Simulation summary

Pt3CuB (space group R-3m, rhombohedral) / DFT (r2SCAN) / electric field gradient Vzz at B: -0.36 ×10²¹ V/m² / B NQCC (absolute value): 0.351 MHz / max. NQR freq. (B): 0.175 MHz
MgBeSe2 (space group Cm, monoclinic) / DFT (r2SCAN) (remark: signs depend on the cell's orientation) / r31: 0.08 pm/V / r53: -0.06 pm/V
antiperovskite Sc3PbB / HSE06 + SOC / electrical conductivity per relaxation time σ/τ of the undoped material at room temperature: 26 ×10¹⁸ per Ω m s / electrical conductivity per relaxation time σ/τ of the undoped material at 600 K: 32 ×10¹⁸ per Ω m s / electrical conductivity per relaxation time σ/τ of the undoped material at 900 K: 39 ×10¹⁸ per Ω m s
Ra2AmTaO6 (space group R-3, rhombohedral) / DFT (r2SCAN) / DOS effective mass md* of the conduction band: 2.2 m_0 / effective conduction band density of states (300 K): 8.3e+19 cm^-3 / energy of the next same-spin conduction band above the lowest conduction band: 1.70 eV / exchange splitting between the conduction band minima of the two spin channels: 1.47 eV / mh: 3.1 m_0 / valence-band density-of-states effective mass: 4.7 m_0